| crystal | space group | case | functional | κC/(κP + κC) at 300 K (phonon BTE, ML potential) [%] | fractional four-phonon scattering rate Γ4/Γ_tot of heat-carrying phonons at 300 K from the Boltzmann transport equation (BTE) using an ML interatomic potential [%] | MFP below which phonons contribute 50% of κ_lat at 300 K (ML potential, BTE) [nm] |
|---|---|---|---|---|---|---|
| rhombohedral RhBO₃ | No. 167 | temperature: 300 | Boltzmann equation in PET-MAD, on a structure that the potential relaxed and DFT didn't | 1 | 3 | 127.8 |